First-principles data

RbCrSe2 (#160) was studied in r2SCAN, where its shear modulus (Hill average) equals 29.56 GPa, its Young's modulus (Hill average) equals 73.55 GPa, its elastic constant C11 equals 88.90 GPa, its elastic constant C12 equals 29.07 GPa, its elastic constant C13 equals 25.20 GPa and its elastic constant C33 equals 94.80 GPa. Within PET-OMat-S (machine-learned potential), the (1 0 1) surface plane of SrPd4Si4 (#87) (d_slab = 8.0 Å) is found to have a surface energy of 1.07 J/m2. The (1 1 1) surface plane of Mn2Rh6B (#225) (d_slab = 17.9 Å) was studied in r2SCAN+rVV10 (remark: doubtful: it includes the strain energy of another functional's geometry), where its surface energy equals 2.40 J/m2. A C atom occupying an O lattice site (site 4 of 5) in monoclinic InVO4 (#12) (1/16 substitution) was studied in HISS (remark: doubtful: differences from other cells or methods may come from unequal k-meshes, smearings or other settings), where its largest spin moment on one atom equals 0.981 μB. stannite-type CuZn2InS4 was studied in PET-OMat-S (machine-learned potential), where its shear modulus (Hill average) equals 29.88 GPa, its Young's modulus (Hill average) equals 78.11 GPa, its elastic constant C11 equals 91.24 GPa, its elastic constant C12 equals 55.33 GPa, its elastic constant C13 equals 55.63 GPa and its elastic constant C33 equals 91.53 GPa. The (1 1 0) surface plane of MgNbOsGa (#216) (d_slab = 6.6 Å) was studied in MACE-MPA-0 (machine-learned potential), where its surface energy equals 1.56 J/m2. Within HSE06, an In atom occupying a Sn lattice site in SnGeSi10 (#25) (1/4 substitution) (remark: doubtful) is found to have a net spin moment of the cell of 0.000 μB and a largest spin moment on one atom of 0.000 μB. A Ba atom occupying a La lattice site (next to 10 Ge and 2 Pt) in La2PtGe3 (#25) (1/8 substitution) was studied in HSE06, where its substitution energy equals 1.21 eV. Sb2Si3S9 (#176) was studied in r2SCAN, where its electron effective mass equals 0.59 m_e. Within r2SCAN, Ga5SbAs2Se3 (Pmm2) is found to have a bulk modulus of 48 GPa. Within GW (G0W0 from r2SCAN), a neutral Hf-on-Sn antisite defect (site 1 of 2) in HfZrSn2S8 (#119) (calculated in a cell of 24 atoms) is found to have a computed widest gap near the Fermi level of 2.571 eV and a computed gap between filled and empty levels of 2.571 eV. Within r2SCAN, a neutral missing Pd atom (site 3 of 5) in ZrPd12Bi3 (#123) (32-atom supercell, referenced to the pure elements) is found to have a formation energy of 0.82 eV. Within HSE06, Ag4Zn (C2/m) is found to have a density of states within about 0.2 eV of the Fermi level of 0.237 states/eV per atom. SrPdF6 (#166) was studied in WC (remark: doubtful: it includes the strain energy of another functional's geometry), where its formation energy equals -2.28 eV/atom. A (100)-oriented film of BaCoSi2 (~10 Å thick, indexed on the ordered crystal's axes, outermost Ba replaced by La) was studied in HSE06, where its computed band gap equals 0.00 eV. Cl substituting for B in BaB6 (Pm-3m) (8.33% Cl) was studied in HSE06, where its computed gap between filled and empty levels equals 0.000 eV. A Mg atom occupying a Si lattice site in zircon-type HfSiO4 (1/6 substitution) was studied in r2SCAN, where its net spin moment of the cell equals 1.999 μB and its largest spin moment on one atom equals 0.298 μB. Sc5S2 (C2/c) was studied in r2SCAN, where its formation energy equals -1.16 eV/atom. Within r2SCAN, a neutral missing Co atom (10-fold site) in CaCo6Sb4 (#187) (calculated in a cell of 33 atoms) is found to have a mean outward shift of the defect site's first shell of neighbours of -0.015 Å and a largest shift of a host atom of 0.148 Å. The (1 0 0) surface plane of In3NSb2 (#119) (d_slab = 6.3 Å) was studied in PBEsol, where its computed band gap equals 0.00 eV. Within r2SCAN+rVV10, the (10-10) surface of WRu5 (P-62m) (16.3 Å film) is found to have a work function of 4.54 eV. A (010)-oriented film of Mg2ZnSi (~8 Å thick, indexed on the ordered crystal's axes, outermost Mg replaced by Cd) was studied in BEEF-vdW, where its density of states within about 0.2 eV of the Fermi level equals 0.436 states/eV per atom. Within r2SCAN+D3(BJ)-ATM, the (100) surface of SrTcO3 (C2/m) (18.2 Å film) is found to have an ionization potential of 3.60 eV. A Bi atom occupying a Sn lattice site in Pd5Sn2 (#15) (1/8 substitution) was studied in r2SCAN-L, where its density of states within about 0.4 eV of the Fermi level equals 0.403 states/eV per atom.